Simulation summary

At the r²SCAN+rVV10 level, the band of the C-C stretch of CH2 bonded to C and Si (mixed with the rock of CH3 bonded to C; C-C stretch of CH3 bonded to C; the lower in wavenumber of 2 such; one mode per cell) at the reacting site after the step O-H* + Si(nPr)(OMe)3 → O-Si(nPr)(OMe)2* + MeOH on α-cristobalite SiO2(101) with 4.9 single silanols per nm² (1.6 nm² cell) (remark: the product may have lower forms) shows a ⟨d⟩ of the stretching bonds of 1.538 angstrom, a Cartesian force constant of the bonded pair projected onto the bond axis of 16.3 eV/Å² and a participation of the named motion in the band of 24 %.

At the DFT (PBEsol) level, the band of the O-H stretch of OH bonded to Hf (one mode per cell) at the reacting site before the step O-H* + SiMe3Cl → O-SiMe3* + HCl on hydroxylated m-HfO2(-111) with 2.3 terminal and 2.3 bridging OH groups per nm² (1.3 nm² supercell) shows a ⟨d⟩ of the stretching bonds of 0.972 angstrom.

According to r²SCAN+rVV10, the band of the Si-H stretch of SiH bonded to three Si (one mode per cell) at the reacting site before the step H* + H* → H2(g) (at neighbouring atoms of two dimers in one row (Si-H and Ge-H)) on otherwise clean Si(001)-2×1 (2.4 nm² cell) has a ⟨d⟩ of the stretching bonds of 1.491 angstrom and a Cartesian force constant of the bonded pair projected onto the bond axis of 16.2 eV/Å².

At the r²SCAN+rVV10 level, the band of the C-H stretch of CH3 bonded to N (the highest in wavenumber of 3 such; one mode per cell) at the reacting site after the step N-H* + SiMe2(NMe2)2 → N-SiMe(NMe2)2* + CH4 on β-Si3N4(0001) with 6.0 NH2/nm² and 6.0 NH/nm² (1.5 nm² supercell) (remark: the product may have lower forms) shows a ⟨d⟩ of the stretching bonds of 1.089 angstrom and a Cartesian force constant of the bonded pair projected onto the bond axis of 30.7 eV/Å².

At the DFT (PBEsol) level, the band of the Al-O stretch of OH bonded to two Al (mixed with the motion of the slab's own bonds; 2 modes per cell) at the reacting site after the step O-H* + O-HfCl3* → (O)2HfCl2* + HCl (earlier: HfCl4 binds at O-H and loses Cl as HCl) on surface-hydroxylated α-Al2O3(0001) with bridge-bonded OH at an areal density of 15.3 nm⁻² (1.4 nm² supercell) (remark: the product may have lower forms) shows a ⟨d⟩ of the stretching bonds of 1.825 angstrom.